r2SCAN+rVV10 run on α-cristobalite SiO₂(101) surface with 4.9 single silanol groups per nm², band of the bend of OH bonded to Si (mixed with the motion of the slab's own bonds; Si-O stretch of OH bonded to Si; the lower in wavenumber of 2 such; 2 modes per cell) at the reacting site before the step O-HfCl3* + HCOOH → O-HfCl2(O2CH)* + HCl (earlier: HfCl4 binds at O-H and loses Cl as HCl), computational cell 1.6 nm² in area (remark: less sure, as it couples to atoms that were held) finished: portion of the band attributable to the stated motion = 65 %